Hf4ZnGeC2 (P-6m2), Sc incorporated on the Hf sublattice (site 2 of 2), sublattice concentration 1/16 by PET-MAD-S 1.6 (machine-learned potential) → ΔE_sub 0.23 eV
KCaClBr2 (Cmcm) by HISS+SOC → theoretical band-gap energy 6.32 eV
Ta2NbRu (Fm-3m), neutral Nb vacancy, 32-atom cell, from the pure elements by SevenNet-l3i5 (machine-learned potential) → defect formation energy 1.80 eV
CsAlH2 (Cmcm) by r²SCAN → hole effective mass mh* harmonically averaged over directions 0.306 m₀
Ir-Rh compound Ir7Rh3 (C2/m), (010) surface plane, 5.7-Å-thick slab by HSE03 (remark: doubtful: it includes the strain energy of another functional's geometry) → surface formation energy 3.13 J/m2
Zr-Cr-Al compound ZrCr2Al4 (I4/mmm), (101) surface plane, 3.9-Å-thick slab by r²SCAN → mean nearest-neighbour (NN) spacing 2.430 Å, height difference between the highest and lowest nuclei in the film 2.505 Å, smallest interatomic separation 1.851 Å
aluminum chloride AlCl3 (R-3), nanosheet, layer count 2 by rVV10 → VBM depth below vacuum 8.01 eV
Mg4La2AuAg (Amm2), Al substituting for Mg (next to 2 Ag, 1 Au, 5 La and 4 Mg), 1 in 16 by r²SCAN → ΔE_sub -0.16 eV
Cs2InBiI6 (R-3) by LDA → hole effective mass mh* harmonically averaged over directions 0.117 m₀
Zr5C4N(010) surface (Immm), 4.6-Å-thick slab by r2SCAN+SOC → electronic DOS in a window of about ±0.2 eV centered on the Fermi energy 0.277 states/eV per atom
Y2SbTe(11-20) surface (R-3m), 8.6-Å-thick slab by HSE → electron work function 3.33 eV
Hf-Ta-Pd compound HfTaPd6 (P63/mmc) by BLYP → electronic DOS in a window of about ±0.4 eV centered on the Fermi energy 0.355 states/eV per atom
PtTa2Te5Se (Cm) by rVV10 → enthalpy of formation -0.30 eV per atom
tantalum tungsten sulfide TaW2S6 (Cm) by r2SCAN+rVV10+SOC (remark: doubtful: it includes the strain energy of another functional's geometry) → enthalpy of formation -1.07 eV per atom
tantalum niobium vanadium carbide Ta3Nb2VC6 (P3m1), Sc incorporated on the Ta sublattice (site 2 of 3), sublattice concentration 1/12 by r²SCAN (remark: doubtful: the cells may differ in a second way, such as a distortion that only some of them made, so their differences needn't come from the stated change) → electronic DOS in a window of about ±0.4 eV centered on the Fermi energy 0.348 states/eV per atom
In3Ga3NP4As (P1) by BLYP → theoretical band-gap energy 0.29 eV
TlMnAsI6(11-20) surface (P312), 7.3-Å-thick slab by PBEsol+DMFT → theoretical band-gap energy 2.70 eV
Cu2HgSiS4 (Pmn21), Mo incorporated on the Si sublattice, sublattice concentration 1/4 by r²SCAN (remark: doubtful) → largest local magnetic moment (spin contribution) 1.207 μ_B
strontium hafnium nitride SrHf3N4 (P63/mmc) by GGA-PBEsol → electronic DOS in a window of about ±0.4 eV centered on the Fermi energy 0.243 states/eV per atom
Pt3AuZn2 (P4/mmm), neutral O interstitial, 24-atom cell, from the pure elements by HSE (remark: doubtful: it includes the strain energy of another functional's geometry) → defect formation energy 2.71 eV
Ti-Zn-Bi compound TiZnBi (I4/mmm), (100) surface plane, 12.5-Å-thick slab by GGA-PBEsol → surface formation energy 1.17 J/m2
InBi (P-6m2), (11-20) surface, 15.4 Å film by HSE → electron work function 3.79 eV
PbSnSe3 (C2) by MACE-MPA-0 (machine-learned potential) → volume per atom 32.2 A^3/atom
titanium iridium oxide Ti3IrO (Cmcm), (110) surface plane, 11.4-Å-thick slab by HSE (remark: doubtful: the cells may differ in a second way, such as a distortion that only some of them made, so their differences needn't come from the stated change) → electron work function 3.47 eV